Simulation summary

Bi₃O₂S₃(118) surface (space group #139) (terminated by S over Bi, Bi and O₂S₂) was studied in r2SCAN+rVV10, where its surface energy per unit area equals 0.57 J m-2.

Within r2SCAN meta-GGA, apatite-type Sr₁₀(PO₄)₆S(0001) surface (terminated by Sr over 3 O) is found to have a surface energy per unit area of 0.67 J m-2.

Within r2SCAN meta-GGA, Ti₃MoC₄(011̄2) surface (space group #166) (terminated by a half layer of C over a half layer of Ti, a half layer of C and TiMo) is found to have a surface energy per unit area of 2.83 J m-2.

Within r2SCAN meta-GGA, PdO₂(010) surface (space group #58) (terminated by a half layer of O over Pd, 2 O and Pd) is found to have a surface energy per unit area of 1.72 J m-2.

Within r2SCAN meta-GGA, Bi₂(SO₄)₃(001) surface (space group #15) (terminated by Bi over O) is found to have a surface energy per unit area of 0.33 J m-2.

Within r2SCAN meta-GGA, the (110) surface of TaRuRhZn (space group F-43m) (ending in TaRuRhZn over TaRuRhZn) is found to have a surface energy per unit area of 2.60 J m-2.

The (010) surface of Rb3Au7 (space group Cmmm) (ending in half a plane of Au over Rb) was studied in r2SCAN meta-GGA, where its surface energy per unit area equals 0.48 J m-2.

Mg₄PdPt₂Ag(101̄1) surface (space group #166) (terminated by a half layer of Ag over Mg) was studied in r2SCAN meta-GGA, where its surface energy per unit area equals 1.35 J m-2.

Within r2SCAN meta-GGA, Zr₃ON(101̄0) surface (space group #148) (terminated by Zr₃ON over Zr₃ON) is found to have a surface energy per unit area of 2.07 J m-2.

The (102) surface of BaPr2MnS5 (space group I4/mcm) (ending in Pr over S) was studied in r2SCAN meta-GGA, where its surface energy per unit area equals 0.67 J m-2.

Within r2SCAN meta-GGA, the (10-10) surface of HoAgPb (space group P63mc) (ending in AgPb over 2 Ho) is found to have a surface energy per unit area of 1.20 J m-2.

Within r2SCAN meta-GGA, ordered PbZr₀.₇₅Ti₀.₂₅O₃(010) surface (space group #8) (terminated by a half layer of Pb₂Zr₂O₂ over O) is found to have a surface energy per unit area of 1.20 J m-2.

The (10-11) surface of Al2(CN2)3 (space group R-3c) (ending in N over CN) was studied in r2SCAN meta-GGA, where its surface energy per unit area equals 0.67 J m-2.

La₄Co₂Sn₅(101̄) surface (space group #12) (terminated by Sn over La) was studied in r2SCAN meta-GGA, where its surface energy per unit area equals 0.82 J m-2.

Within r2SCAN meta-GGA, Ba₃Ga₂N₄(111) surface (space group #52) (terminated by Ga over Ba) is found to have a surface energy per unit area of 0.68 J m-2.

PtB(011̄2) surface (space group #166) (terminated by B over Pt) was studied in r2SCAN meta-GGA, where its surface energy per unit area equals 1.50 J m-2.

Within r2SCAN meta-GGA, BaNiSi₂(001) surface (space group #59) (terminated by Ba over 2 Si) is found to have a surface energy per unit area of 0.60 J m-2.

Within r2SCAN+U, ZnNi₄O₅(010) surface (space group #71) (terminated by ZnNi₄O₅ over ZnNi₄O₅) is found to have a surface energy per unit area of 1.08 J m-2.

Sn₃BiAs₄(110) surface (space group #65) (terminated by a half layer of SnBi over 2 As) was studied in r2SCAN+rVV10, where its surface energy per unit area equals 0.65 J m-2.

Heusler Pd₂TiAl(110) surface (terminated by Pd₂TiAl over Pd₂TiAl) was studied in r2SCAN meta-GGA, where its surface energy per unit area equals 1.58 J m-2.

Within r2SCAN meta-GGA, α-P₃N₅(100) surface (space group #15) (terminated by N over PN) is found to have a surface energy per unit area of 0.91 J m-2.

The (100) surface of CdAl4O7 (space group C2/c) (ending in half a plane of CdO over AlO2) was studied in r2SCAN meta-GGA, where its surface energy per unit area equals 1.24 J m-2.

Within r2SCAN meta-GGA, SrMg₂O₃(011) surface (space group #71) (terminated by a half layer of Sr over O) is found to have a surface energy per unit area of 1.25 J m-2.

Within r2SCAN meta-GGA, the (20-1) surface of Nb4RhPt3 (space group C2/m) (ending in half a plane of Pt over Nb, Pt, Nb and Rh) is found to have a surface energy per unit area of 2.77 J m-2.